First-principles data

Task: estimate the HSE06 result for Sr3Ga2O6 (I4/mmm).
Answer: lattice constant a 3.854 Å, lattice constant c 20.22 Å, density 5.511 g/cm³ and mean distance to the nearest neighbour 2.075 Å